GeSSe in P3m1; DFT-LDA; bulk elastic modulus 41 GPa
SnSi₇C₈ in R3m; PET-OMat-S+D3(BJ) (machine-learned potential); bulk elastic modulus 200 GPa
CuZn₄MgO₆ in P3m1; MACE-MPA-0 (machine-learned potential); bulk elastic modulus 127 GPa
Na2Ag2SeTe in P4mm; PBE+D3; bulk elastic modulus 38 GPa
NiCoFe₂ in R-3m; SevenNet-0 (machine-learned potential); bulk elastic modulus 163 GPa
In4As3Sb in Pmm2; DFT (PBEsol); bulk elastic modulus 52 GPa
Co₁₀TiCa in P6/mmm; PET-OMat-S (machine-learned potential); bulk elastic modulus 139 GPa
cesium silver antimony iodide in P4/mmm; PET-OMAD-S (machine-learned potential); bulk elastic modulus 19 GPa
Co₆CdGe₆ in P6/mmm; DFT (PBE); bulk elastic modulus 156 GPa
Bi₃Sr₂K₅ in I4/mmm; DFT (PBEsol); bulk elastic modulus 15 GPa
potassium phosphide in P6₃/mmc; PET-OMAD-S+D3(BJ) (machine-learned potential); bulk elastic modulus 17 GPa
CaLaPd4Ge4 in C2/m; PET-OMat-S (machine-learned potential); bulk elastic modulus 90 GPa
InBN₂ in P-4m2; PET-OMAD-S (machine-learned potential); bulk elastic modulus 213 GPa
A7 antimony; PET-OMAD-S (machine-learned potential); bulk elastic modulus 38 GPa; vs experiment: bulk modulus 38.3 GPa (298 K)
Al₆P₅As in P3m1; GFN1-xTB (tight binding); bulk elastic modulus 69 GPa
BaSrW2O6 in P4/mmm; PET-OMat-S (machine-learned potential); bulk elastic modulus 151 GPa